According to HSE06, Pd₂Hf₂Te₇Cl (C2/m) (closely spaced dopants) has a density of states within about 0.4 eV of the Fermi level of 0.277 states/eV per atom.

According to HSE06, the neutral strontium vacancy in InSrBa₂ (P4mm) (32-atom supercell, referenced to the pure elements) (remark: doubtful: it includes the strain energy of another functional's geometry) has a formation energy of 1.6 eV.

At the r2SCAN level, a (100) slab of Ga₃MgBa (I4̄m2) (d_slab = 13.5 Å) shows a density of states within about 0.2 eV of the Fermi level of 0.418 states/eV per atom.

At the r2SCAN level, the (001) surface of Pd8AuZn2 (C2/m) (11.8 Å film) shows a mean distance to the nearest neighbour of 2.633 Å, a distance between the film's outermost nuclei of 11.22 Å and a shortest distance between two atoms of 2.549 Å.

According to r2SCAN, Al₂PdPtZr₂ (Amm2) has a calculated band gap of 0.0 eV.

At the r2SCAN+SOC level, Pt₅RhTa₆ (Immm) (remark: doubtful: it includes the strain energy of another functional's geometry) shows a formation energy of -0.7 eV/atom.

According to r2SCAN, Ag₄PdMg₅ (P4/mmm) has a formation energy of -0.3 eV/atom.

According to OFR2, Ba substituting for Sr in SrPtPd2As (C2/m) (1 in 6) has a density of states within about 0.4 eV of the Fermi level of 0.466 states/eV per atom.